| Compound | Case | Theory | Remark | Result |
|---|---|---|---|---|
| the reaction MoF5* + H* → MoF4* + HF* on Si-terminated Mo3Si(110) | - | rev-vdW-DF2 | a lower path, on which other bonds change too, may exist | molybdenum-fluorine distance in the activated complex (bond being broken) 2.19 angstrom; F-H bond length in the transition state (forming bond) 1.19 angstrom; imaginary frequency of the transition state (magnitude, rigid slab) 930 cm^-1; net Bader charge of the adsorbate at the transition state -2.00 e; zero-point energy correction to the forward activation energy -0.12 eV |
| boron-assisted abstraction MoOF4* + B* → MoOF3* + BF* on Mo(110) precovered with 23.2 B per nm² | in-plane cell area 1.12 nm² | rev-vdW-DF2 | the barrier may be too high, as the path starts above the reactants' lowest state; the barrier may be too low, as DFT didn't follow the whole path; DFT didn't follow the whole path | molybdenum-fluorine distance in the activated complex (bond being broken) 1.92 angstrom; F-B bond length in the transition state (forming bond) 2.25 angstrom; imaginary frequency of the transition state (magnitude, rigid slab) 41 cm^-1; net Bader charge of the adsorbate at the transition state 0.02 e; zero-point energy correction to the forward activation energy -0.03 eV |